1. InGaZnO4 (P2/m), N on O's site next to a vacancy of Zn, with its cations ordered, on the O site with 2 Ga + 2 Zn neighbours at a mean 1.99 Å, net spin 1 μB at charge +2 and 2 μB at charge +1, in a metastable form at charge +2: r²SCAN (remark: the same atoms are lower as another defect; such values missed their lab check) effective phonon energy at charge +2, +2/+1 configuration coordinate 20 meV, Franck–Condon energy EFC in final charge state +1, from the ground-state geometry of initial charge state +2 1.44 eV, Huang–Rhys factor in charge state +1, starting from the geometry of charge state +2 53, effective phonon energy at charge +1, +2/+1 configuration coordinate 24 meV